Computed values

With a learned potential, on a structure that it relaxed and DFT didn't, we obtain for HfNi2Si2 (I4/mmm) (partner: Cu(001)) a work of adhesion to Cu(001) by a learned potential, on a structure that it relaxed and DFT didn't of 3.41 J/m². Calculations on Pd4P (Cmmm) (partner: Cu(001), face: (0 1 0)) with a learned potential, on a structure that it relaxed and DFT didn't yield a work of adhesion to Cu(001) by a learned potential, on a structure that it relaxed and DFT didn't of 3.61 J/m², a wetting ratio with Cu(001) by a learned potential, on a structure that it relaxed and DFT didn't of 0.95 and an energy of the interface with Cu(001) by a learned potential, on a structure that it relaxed and DFT didn't of -0.01 J/m².